First-principles data

Within HSE06 ΔSCF on r2SCAN+rVV10 geometries, a surface N atom (bonded to N and 2 Si; 0.1 Å below the adsorbate-free surface's top heavy atom) beside reacted O3 (split into O (on Si) and O2 (on N and Si)) on bare (0001) β-Si3N4 (0.67 nm⁻² coverage) (remark: its lab check passed, but had no case like this; the surface is metastable, as it has a lower form; other products may be lower; less sure, as electrons probably drifted into a level that the hole pulls down) is found to have a N 1s core ionization energy (relative to the vacuum level of the surface with no adsorbate, calibrated using one experimental peak) of 404.93 eV and a N 1s chemical shift referenced to the substrate's own N 1s line of 2.27 eV.
Within r2SCAN ΔSCF on r2SCAN+rVV10 geometries, an N atom (in C9H24HfN3; bonded to 2 C and Hf; one of 2 alike) of the adsorbed product of the step O-H* + Hf(NEtMe)4 → O-Hf(NEtMe)3* + HNEtMe on amorphous SiO2 with 4.1 OH groups/nm² (0.69 nm⁻² coverage) (remark: its lab check passed, but had no case like this; one small patch, and a learned potential made the glass; the surface is metastable, as it has a lower form; the product may have lower forms) is found to have a N 1s core ionization energy (relative to the vacuum level of the surface with no adsorbate, calibrated using one experimental peak) of 403.30 eV.